YSi2 (P6/mmm), -2% uniaxial strain along [0001] | TPSS | density of states within about 0.2 eV of the Fermi level: 0.570 states/eV per atom | mean Fermi velocity: 7.128 10⁵ m/s
intermetallic Mn2IrIn (No. 216) | DFT (LDA) | density of states within about 0.2 eV of the Fermi level: 0.726 states/eV per atom | mean Fermi velocity: 3.044 10⁵ m/s | spin polarisation near the Fermi level: -16.03 % | largest spin moment on one atom: 3.352 μB
Pt3S3Se2Te (No. 8), +0.8% (001) biaxial strain | DFT-PBEsol | density of states within about 0.2 eV of the Fermi level: 0.169 states/eV per atom | energy relative to the unstrained cell: 1.038 meV/atom | mean in-plane stress, positive in tension: 1.077 GPa
mercury antimonide HgSb2 (No. 164) | TM | density of states within about 0.2 eV of the Fermi level: 0.340 states/eV per atom | mean Fermi velocity: 9.926 10⁵ m/s
CoGaAl (P42/mmc) | BEEF-vdW | density of states within about 0.2 eV of the Fermi level: 0.523 states/eV per atom | shear modulus (Hill average): 68.71 GPa | Young's modulus (Hill average): 172.4 GPa | elastic constant C11: 238.8 GPa | elastic constant C12: 22.63 GPa | elastic constant C13: 64.01 GPa
W4Ni (I4/m), -1% biaxial strain in the (001) plane | DFT-PBEsol | density of states within about 0.2 eV of the Fermi level: 0.858 states/eV per atom | energy relative to the unstrained cell: 2.714 meV/atom | mean in-plane stress, positive in tension: -3.056 GPa
intermetallic Nb5WMo4 (No. 123) | DFT-r2SCAN | density of states within about 0.2 eV of the Fermi level: 0.631 states/eV per atom | shear modulus (Hill average): 78.62 GPa | Young's modulus (Hill average): 211.6 GPa | elastic constant C11: 392.7 GPa | elastic constant C12: 151.8 GPa | elastic constant C13: 143.4 GPa
CPSc3 (No. 63) | DFT-PBEsol | density of states within about 0.2 eV of the Fermi level: 0.836 states/eV per atom | shear modulus (Hill average): 71.34 GPa | Young's modulus (Hill average): 177.6 GPa | Poisson's ratio (Hill average): 0.245 | longitudinal speed of sound in a polycrystal: 7.587 km/s | transverse speed of sound in a polycrystal: 4.411 km/s
intermetallic CaLiGa3 (No. 119) | LDA (VWN) | density of states within about 0.2 eV of the Fermi level: 0.356 states/eV per atom
titanium telluride Ti3Te4 (No. 12), at 3 GPa | GAM | density of states within about 0.2 eV of the Fermi level: 0.795 states/eV per atom
cobalt nickel indium antimonide CoNi2InSb (No. 187) | DFT-r2SCAN | density of states within about 0.2 eV of the Fermi level: 0.858 states/eV per atom
intermetallic Sc2W (No. 139), same cell size and shape as U2W | DFT (LDA) | density of states within about 0.2 eV of the Fermi level: 1.215 states/eV per atom | mean Fermi velocity: 2.599 10⁵ m/s
HNiS2 (No. 31) | r2SCAN+D3(BJ) | density of states within about 0.2 eV of the Fermi level: 0.217 states/eV per atom
Ti3Mo2C2N3 (R3m) | DFT (LDA) | density of states within about 0.2 eV of the Fermi level: 0.443 states/eV per atom
intermetallic MnFe3PtNi (No. 25), at 2.5 GPa | DFT-PBEsol (remark: doubtful) | density of states within about 0.2 eV of the Fermi level: 0.935 states/eV per atom | spin polarisation near the Fermi level: -12.88 % | largest spin moment on one atom: 2.600 μB
cadmium oxide CdO (No. 225), +0.8% (001) biaxial strain | WC | density of states within about 0.2 eV of the Fermi level: 0.226 states/eV per atom | mean Fermi velocity: 2.259 10⁵ m/s
Al4Au2PdPtSr2 (No. 38) | HSE03+SOC | density of states within about 0.2 eV of the Fermi level: 0.438 states/eV per atom
ZrCoNi6 (P4/mmm) | DFT-HSE06 | density of states within about 0.2 eV of the Fermi level: 0.304 states/eV per atom | spin polarisation near the Fermi level: -60.97 % | largest spin moment on one atom: 2.367 μB
Mo2Al3 (I4/mmm), +2.4% biaxial strain in the (001) plane | WC | density of states within about 0.2 eV of the Fermi level: 0.513 states/eV per atom
intermetallic Zr2Co3Ni (No. 166) | DFT (LDA) | density of states within about 0.2 eV of the Fermi level: 1.256 states/eV per atom
Mn2Ge (P63/mmc), -1% uniaxial strain along [0001] | DFT-r2SCAN | density of states within about 0.2 eV of the Fermi level: 0.592 states/eV per atom | spin polarisation near the Fermi level: -10.05 % | largest spin moment on one atom: 2.937 μB
intermetallic RuRh2Ga3 (No. 123) | optPBE-vdW | density of states within about 0.2 eV of the Fermi level: 0.329 states/eV per atom
Au5GaP (P4/mmm) | HSEsol | density of states within about 0.2 eV of the Fermi level: 0.280 states/eV per atom
intermetallic Ag2Au3In (No. 5) | mBEEF | density of states within about 0.2 eV of the Fermi level: 0.310 states/eV per atom